First-principles data

Calculations on Ag2NiMnO4 in P2/m (start: HSE06) with spin-polarised G0W0@HSE06 yield an energy of the lowest unoccupied d state relative to the CBM (G0W0 on HSE06) of 0.00 eV. With spin-polarised G0W0@HSE06, we obtain for alabandite (MnS) (start: HSE06) an energy of the lowest unoccupied d state relative to the CBM (G0W0 on HSE06) of 0.00 eV.